Computed values

Ti$_4$MoTe$_4$(130) in I4/m, #87; r2SCAN+rVV10; WF 3.81 eV
LiCu$_2$Si(210) in Fm$\bar{3}$m, #225; r2SCAN; WF 3.94 eV
Hf2Ga in I4/mcm, (111) surface; r2SCAN; WF 3.85 eV
ScSnO$_2$(01$\bar{1}$2) in R$\bar{3}$m, #166; r2SCAN; WF 3.83 eV
Ce$_3$Ga(111) in Pm$\bar{3}$m, #221; r2SCAN; WF 3.15 eV
Mg$_2$Co$_5$B$_4$(110) in Pbam, #55; r2SCAN; WF 4.41 eV
Ti2MoIr in Fm-3m, (221) surface; r2SCAN; WF 3.89 eV
Ta2ReB2 in P4/mbm, (201) surface; r2SCAN; WF 4.70 eV
A15 V3Ir in Pm-3n, (110) surface; r2SCAN; WF 4.13 eV
Zr2GaN in P63/mmc, (10-11) surface; r2SCAN; WF 3.78 eV
Hf$_4$CuSi$_4$(114) in C2/m, #12; r2SCAN; WF 4.34 eV
La$_2$Co$_2$Br(0001) in P$\bar{6}$m2, #187; r2SCAN; WF 3.46 eV
Nd$_2$Co$_2$In(061) in Cmmm, #65; r2SCAN; WF 3.59 eV
TaCo$_3$Ga$_2$(10$\bar{1}$0) in P$\bar{3}$m1, #164; PBEsol; WF 4.72 eV
Sc$_2$Ni$_2$In(100) in P4/mbm, #127, without spin polarization; r2SCAN+rVV10; WF 3.45 eV
Bi$_2$In$_2$Se$_5$(0001) in P$\bar{3}$m1, #164; r2SCAN+rVV10; WF 4.79 eV